Calculated properties

- tungsten molybdenum vanadium telluride W₂MoVTe₈ (space group P3m1), +1.5% biaxial strain parallel to (0001), zero out-of-plane strain: r2SCAN+rVV10 average distance from each atom to its closest neighbor 2.733 angstrom, shortest Mo–neighbor distance in the first coordination shell 2.738 angstrom, distance from molybdenum to the furthest atom in its first coordination sphere 2.739 angstrom
- La2Cu2AlInGa4 (space group Pmm2), +1.5% biaxial strain in the (100) plane: r²SCAN volume 20.3 A^3/atom
- Ga₄Al₃NAs₆ (space group R3m): r²SCAN theoretical band-gap energy 0.17 eV
- Pt-Ni-Al compound Pt₂Ni₃Al₅ (space group P2/m), -1.2% axial strain in the [001] direction: PET-OMat-S (machine-learned potential) volume 13.1 A^3/atom